{"compound": "formation of [Ba(H2PO4)(H2O)8]⁺ from [Ba(H2O)9]²⁺ and H2PO4⁻ with release of H2O in aqueous solution", "system": "ligand, in any protonation state: phosphate", "method": "ωB97M-V/SMD//B3LYP-D4 with 12 explicit outer waters", "remark": "this method missed its lab check; the method's mean absolute error on like measurements is 1.8 log units", "log10 of the association constant at 25 °C": -0.8, "standard free energy of reaction (ΔG°_r, 25 °C) [kJ mol⁻¹]": 4.5}
{"compound": "ligand exchange reaction [Ni(H2O)6]²⁺ + CH4N2S → [Ni(CH4N2S)(H2O)5]²⁺ + H2O in water", "system": "ligand, in any protonation state: thiourea", "method": "PBE0-D3(BJ)/SMD//B3LYP-D4 with 12 explicit outer waters", "remark": "the same calculation in ωB97M-V/SMD missed its lab check; the method's mean absolute error on like measurements is 2.2 log units; a structure keeps a stray imaginary mode", "log10 of the association constant at 25 °C": 2.8}
{"compound": "formation of [In(HCO3)(OH)(H2O)4]⁺ and H2O from [In(H2O)6]³⁺ and CO3²⁻ in aqueous solution", "system": "ligand, in any protonation state: carbonate", "method": "DLPNO-CCSD(T)/CBS//B3LYP-D4 plus ωB97M-V/SMD solvation with no outer waters", "remark": "the same calculation in ωB97M-V/SMD missed its lab check; the method's mean absolute error on like measurements is 9.5 log units", "log10 of the association constant at 25 °C": 29.7}
{"compound": "the aqueous equilibrium [Pt(H2O)4]²⁺ + C2H8N2 ⇌ [Pt(C2H8N2)(H2O)2]²⁺ + 2 H2O", "system": "ligand, in any protonation state: ethylenediamine", "method": "r2SCAN-D4/SMD//B3LYP-D4 with no outer waters", "remark": "the same calculation in ωB97M-V/SMD missed its lab check; the method's mean absolute error on like measurements is 8.8 log units", "log10 of the association constant at 25 °C": 37.3}
{"compound": "the aqueous equilibrium [Mn(H2O)6]²⁺ + C3H3N2⁻ ⇌ [Mn(C3H4N2)(OH)(H2O)4]⁺ + H2O", "system": "ligand, in any protonation state: pyrazole", "method": "r2SCAN-D4/SMD//B3LYP-D4 with 12 explicit outer waters", "remark": "the same calculation in ωB97M-V/SMD missed its lab check; the method's mean absolute error on like measurements is 1.9 log units", "log10 of the association constant at 25 °C": 6.8}
{"compound": "the aqueous equilibrium [Fe(H2O)6]²⁺ + NH3 ⇌ [Fe(NH3)(H2O)5]²⁺ + H2O", "method": "r2SCAN-D4/SMD//B3LYP-D4 with 12 explicit outer waters", "remark": "the same calculation in ωB97M-V/SMD missed its lab check; the method's mean absolute error on like measurements is 1.9 log units", "log10 of the association constant at 25 °C": 3.6}
{"compound": "[Fe(NH2OH)2(H2O)4]³⁺(aq) + NH2OH(aq) ⇌ [Fe(NH2OH)3(H2O)3]³⁺(aq) + H2O", "system": "ligand, in any protonation state: hydroxylamine", "method": "PBE0-D3(BJ)/SMD//B3LYP-D4 with no outer waters", "remark": "the same calculation in ωB97M-V/SMD missed its lab check; the method's mean absolute error on like measurements is 8.8 log units", "log10 of the association constant at 25 °C": 6.7}
{"compound": "complex formation in water (C2H3O3⁻ + [Ga(H2O)6]³⁺ ⇌ [Ga(C2H3O3)(H2O)4]²⁺ + 2 H2O)", "system": "ligand, in any protonation state: glycolate", "method": "ωB97M-V/SMD//B3LYP-D4 with no outer waters", "remark": "this method missed its lab check; the method's mean absolute error on like measurements is 8.1 log units", "log10 of the association constant at 25 °C": 12.1, "standard free energy of reaction (ΔG°_r, 25 °C) [kJ mol⁻¹]": -68.9}
{"compound": "reaction [Cd(HO2)(H2O)5]⁺ + HO2⁻ ⇌ [Cd(HO2)2(H2O)4] + H2O in water", "system": "ligand, in any protonation state: peroxide", "method": "r2SCAN-D4/SMD//B3LYP-D4 with no outer waters", "remark": "the same calculation in ωB97M-V/SMD missed its lab check; the method's mean absolute error on like measurements is 8.8 log units; a structure keeps a stray imaginary mode", "log10 of the association constant at 25 °C": 8.2}
{"compound": "[Co(H2O)6]²⁺ + C6H4NO2⁻ = [Co(C6H4NO2)(H2O)4]⁺ + 2 H2O (aqueous)", "system": "ligand, in any protonation state: picolinate", "method": "ωB97M-V/SMD//B3LYP-D4 with 12 explicit outer waters", "remark": "this method missed its lab check; the method's mean absolute error on like measurements is 1.8 log units", "log10 of the association constant at 25 °C": 10.3, "standard free energy of reaction (ΔG°_r, 25 °C) [kJ mol⁻¹]": -58.6}
{"compound": "the aqueous equilibrium [Hg(NH3)4]²⁺ + NH3 ⇌ [Hg(NH3)5]²⁺", "method": "ωB97M-V/SMD//B3LYP-D4 with 12 explicit outer waters", "remark": "this method missed its lab check; the method's mean absolute error on like measurements is 1.8 log units", "log10 of the association constant at 25 °C": -0.2, "standard free energy of reaction (ΔG°_r, 25 °C) [kJ mol⁻¹]": 1.0}
{"compound": "aqueous equilibrium [Zn(H2O)6]²⁺ + C10H12N2O8⁴⁻ ⇌ [Zn(C10H12N2O8)]²⁻ + 6 H2O", "system": "ligand, in any protonation state: ethylenediaminetetraacetate", "method": "ωB97M-V/SMD//B3LYP-D4 with no outer waters", "remark": "this method missed its lab check; the method's mean absolute error on like measurements is 8.1 log units", "log10 of the association constant at 25 °C": 45.2, "standard free energy of reaction (ΔG°_r, 25 °C) [kJ mol⁻¹]": -258.1}